formula	symmetry	case	theory	remark	result	expt.
TiSe2	R-3m	at 8 GPa	r²SCAN+D3(BJ)	-	a 3.418 Å; c 18.16 Å; theoretical density 5.580 g cm⁻³; mean NN distance 2.494 Å; min. Se–1NN distance 2.494 Å; longest center-to-vertex distance in the Se coordination polyhedron 2.494 Å	TiSe2 (hexagonal, P-3m1) at ambient pressure: density 5.26 g/cm³
monoclinic NaHO	P2_1/m, No. 11	-	DD-PBE0	-	computed band gap 7.5 eV	-
GdGaO3	Pm-3m	-	GGA-PBEsol	-	net magnetic moment μ 1.4 μB/atom	-
triclinic Sn4SiCGe4	P1, No. 1	-	PET-OMAD-S (machine-learned potential)	-	volume per atom 24 Å³/atom	-
orthorhombic Hf3NiO	Cmcm, No. 63	-	GGA-PBEsol	without LO-TO splitting	highest phonon wavenumber at q = 0 (without LO–TO splitting) 433 cm-1	-
monoclinic HfSSe	Pm, No. 6	-	rev-vdW-DF2	-	E_f -1.5 eV/atom	-
tetragonal RuNiAl2	P4/mmm, No. 123	-	MACE-MPA-0 (machine-learned potential)	-	elastic modulus C44 100.7 GPa; ν_VRH 0.257; polycrystalline longitudinal sound velocity 6.736 km/s; polycrystalline shear wave velocity 3.854 km/s; θ_D from elastic constants 543.5 K	-
monoclinic Y4Hf2As5P	Cm, No. 8	+2.4% uniaxial deformation along [010]	BEEF-vdW	-	density of states within about 0.4 eV of the Fermi energy 0.295 states/eV per atom	-
Ti2MnPt2CuAl2	P-4m2	-	rev-vdW-DF2	-	E_f -0.7 eV/atom	-
tetragonal CoAuAgIn	I-4m2, No. 119	under an applied pressure of 6 GPa	WC	-	net magnetic moment μ 0.0 μB/atom	-
monoclinic Cs3RhClF5	Cm, No. 8	-	PET-MAD-S 1.6 (machine-learned potential)	without LO-TO splitting	highest phonon wavenumber at q = 0 (without LO–TO splitting) 486 cm-1	-
CoSi2	C2/m	-	revTPSS	-	density of states within about 0.2 eV of the Fermi energy 0.407 states/eV per atom	-